First-principles data

With rev-vdW-DF2//r2SCAN+rVV10, we obtain for the reaction O-AlCl2* + H2 → O-AlHCl* + HCl (co-reactant's ligand exchange; following O-H* + AlCl3 → O-AlCl2* + HCl; the grafted Al is bonded to one O and one OH of the surface) on α-cristobalite SiO2(101) with 4.9 single silanols per nm² (1.63 nm² cell) (remark: r2SCAN+rVV10 missed its lab check on barriers) an intrinsic activation energy (adsorbed state to transition state) of 1.77 eV, a ΔE$_{TS}$ (vs. separated reactants) of 1.68 eV and an E$_{a}$,rev (from adsorbed products) of 0.50 eV.

With rev-vdW-DF2//r2SCAN+rVV10, we obtain for the reaction O-H* + Sn(dmamp)2 → O-Sn(dmamp)* + Hdmamp (first ligand exchange; dmamp = 1-dimethylamino-2-methyl-2-propoxo) on rutile SnO$_{2}$(110), hydroxylated with 4.7 terminal OH/nm² and 4.7 bridging OH/nm² (cell cross-section 1.29 nm² parallel to the surface) (remark: r2SCAN+rVV10 missed its lab check on barriers; a lower path may exist; crowded by its periodic images; sensitive to the slab's thickness) a ΔE‡ (from the adsorbed state) of 0.55 eV, an energy of the transition state above the separated reactants of -1.12 eV, an activation energy of the reverse reaction starting from the adsorbed products of 0.10 eV and an E$_{a}$,overall incl. desorption (largest energy increase from any state to a later one) of 0.95 eV.

With HSE06-D3(BJ)//r2SCAN+rVV10, we obtain for the etch step *HfF4 + HF(g) → *HfF4-F + H (on 1 O), where F is shared with Hf (HF splitting its H-F bond) on am-HfO$_{2}$ with 6.7 F per nm² of surface (site with one Hf atom initially bonded to three O (1.96, 2.03, 2.03 Å) and four F (2.16, 2.18, 2.25, 2.43 Å), 1.19 nm² surface cell) (remark: not checked against measurements; a barrierless path may exist; a higher saddle may lie on the way; one patch of a glass that a learned potential made; one site of one small amorphous model; the saddle covers only a later part of the step; the surface is metastable, as it has a lower form) a barrier height measured from the adsorbed state of 0.38 eV and a ΔE$_{TS}$ (relative to the separated reactants) of -0.69 eV.

With r2SCAN+rVV10, we obtain for the reaction Ga(CH3)3(g) → Ga(CH3)2* + CH3* (dissociative adsorption; Ga(CH3)2 goes to the N atom and CH3 to the Ga atom) at two bonded surface atoms (bare Ga and bare N) on clean GaN(10-10) with one Al atom substituted at the nearest same-type surface site not bonded to the reaction site (cell cross-section 1.32 nm² parallel to the surface) (remark: this method missed its lab check on barriers; no saddle was found; the barrier from the intact adsorbed state is unknown) a ΔE‡ (from the start of the path) of 0.00 eV.